[r²SCAN] Si(110) with an on-top H monolayer (one per top Si) in which F replaces H at an areal density of 9.6 nm⁻², recoil ejection of F from the surface, momentum imparted along the outward normal to F lying 0.05 Å below the uppermost atom and held to the surface by 1 F-Si bond, 1.25 nm² surface cell at 0 K (remark: Bader's method divides the host's own bonds unreliably): mean Bader charge on the bonded Si neighbors before the kick = 0.91 e